- YAl in No. 63: DFT-LDA density of states within about 0.2 eV of the Fermi level 1.201 states/eV per atom, mean Fermi velocity 2.667 10⁵ m/s
- LiSr2AgO4 in No. 123, neutral silver on the lithium site (Ag_Li), 32-atom host supercell: PBE0 (remark: doubtful: the run may have ended in a false, metastable or unconverged electronic or spin state) computed gap between filled and empty levels 0.000 eV, net spin moment of the cell 0.000 μB, largest spin moment on one atom 0.202 μB
- BaNiO3 in P63mc, Re substituting for Ni, 1 in 6: PBEsol+DMFT largest lasting moment of a d shell in the paramagnet 1.578 μB, largest instantaneous moment of a d shell 1.726 μB
- HfFeIrGa(110) surface in No. 216, t_film = 8.7 Å: PBEsol+DMFT largest lasting moment of a d shell in the paramagnet 1.916 μB, largest instantaneous moment of a d shell 2.373 μB, mass enhancement of the quasiparticles 2.997
- Ba2NiO4 in No. 139, neutral native barium interstitial (Ba_i), vs. pure elements, 35 atoms/cell: OFR2 (remark: doubtful: it includes the strain energy of another functional's geometry) formation energy -0.1 eV
- V2Pt2S3Se5 in No. 8, phosphorus-for-sulfur substitution (P_S) (site 2 of 3), substituted fraction x = 1/6: HSE06+D3(BJ) (remark: doubtful: it includes the strain energy of another functional's geometry) substitution energy 1.4 eV
- MnCu3Al4 in P4/mmm, (110) surface, 4.1 Å film: DFT (PBEsol) surface energy 1.4 J/m2
- Pd13Si2 in No. 2: DFT (PBEsol) lowest optical phonon at the zone centre (negative if imaginary) 61.37 cm⁻¹
- InGa7P8 in No. 160, tellurium-for-phosphorus substitution (Te_P) (site 3 of 8), substituted fraction x = 1/24: optB88-vdW computed widest gap near the Fermi level 1.108 eV, computed gap between filled and empty levels 0.000 eV
- VTe2H in No. 160: PET-OMat-S+D3(BJ) (machine-learned potential) volume 17 Å³/atom
- Hf4FeSi(101) surface in No. 124, t_film = 8.2 Å: DFT-LDA (remark: doubtful: it includes the strain energy of another functional's geometry) surface energy 2.4 J/m2
- HfWSi in No. 62, zirconium-for-hafnium substitution (Zr_Hf), substituted fraction x = 1/8: HSE06 hybrid DFT density of states within about 0.4 eV of the Fermi level 0.308 states/eV per atom
- Ti2SiAs3 in P-4m2: optB86b-vdW density of states within about 0.4 eV of the Fermi level 0.343 states/eV per atom
- Be2SnGeP4(100) surface in No. 82, t_film = 13.2 Å: vdW-DF2 (remark: doubtful: the cells may differ in a second way, such as a distortion that only some of them made, so their differences needn't come from the stated change) electron affinity 5.2 eV
- Ti2Ni3PdSi2Ge2 in C2: PET-OMat-S (machine-learned potential) formation energy -0.5 eV/atom
- Ir7Ni in No. 225: PBEsol+DMFT largest lasting moment of a d shell in the paramagnet 0.327 μB, largest instantaneous moment of a d shell 1.038 μB
- Ni3InSn2 in P6/mmm, Ga substituting for In, 1 in 6: r2SCAN meta-GGA density of states within about 0.4 eV of the Fermi level 0.413 states/eV per atom
- Sc3Ir2Cu in No. 123: r2SCAN meta-GGA density of states within about 0.2 eV of the Fermi level 0.393 states/eV per atom
- UCdO4(010) surface in No. 65, t_film = 3.5 Å: r2SCAN meta-GGA ionization energy 6.9 eV
- MgCd3Se4 in No. 156, neutral vacancy on the magnesium sublattice (V_Mg), vs. pure elements, 32 atoms/cell: mBEEF (remark: doubtful: it includes the strain energy of another functional's geometry) formation energy 5.1 eV
- Sn5S6Se4, nitrogen-for-sulfur substitution (N_S) (site 2 of 3) in a sheet, substituted fraction x = 1/12: r2SCAN meta-GGA (remark: doubtful) ionization energy 6.4 eV
- W6S8TeSe3 in No. 8: rev-vdW-DF2 mean distance from Se to its 3 nearest neighbours 2.529 Å, mean distance from Te to its 3 nearest neighbours 2.710 Å
- Ru3PtGa4 in No. 166, neutral vacancy on the gallium sublattice (V_Ga) (8-fold site), 32-atom host supercell: r2SCAN meta-GGA (remark: doubtful: the average over energy may be far from the value at the Fermi level itself, and can even change the other way) density of states within about 0.4 eV of the Fermi level 0.571 states/eV per atom
- AgNiO2, (100)-oriented film, ca. 10 Å thick, in the ordered crystal's own setting, outermost O sites occupied by S: DFT (PBEsol) net magnetic moment 0.1 μB/atom
- Cu2MnZrS4 in No. 42, neutral vacancy on the copper sublattice (V_Cu), 32-atom host supercell: r2SCAN meta-GGA (remark: doubtful: the moment doesn't fit the electron count, so bands are partly filled on this k-mesh) net spin moment of the cell 0.724 μB, largest spin moment on one atom 4.240 μB
- MgAu2F8 in No. 14: r2SCAN meta-GGA lattice constant a 5.495 Å, lattice constant b 5.541 Å, lattice constant c 10.70 Å
- NaBaAgSnSe4(100) surface in No. 82, t_film = 3.7 Å: optB88-vdW electron affinity 4.2 eV
- Y2NiZn, (110) film, about 10 Å thick, with Cu for the outermost Y: r2SCAN meta-GGA density of states within about 0.2 eV of the Fermi level 0.510 states/eV per atom
- PtNi6 in R-3: EAM (force field) bulk modulus 198 GPa
- Pd3NiSe4 in No. 84: PBEsol+DMFT largest lasting moment of a d shell in the paramagnet 0.318 μB, largest instantaneous moment of a d shell 1.020 μB
- Pt3Sn4(001) surface in No. 12, t_film = 10.8 Å: r2SCAN meta-GGA density of states within about 0.2 eV of the Fermi level 0.473 states/eV per atom
- ilmenite-type MgGeO3 in R-3, (10-11) surface, 4.1 Å film: DFT (PBEsol) electron affinity 2.6 eV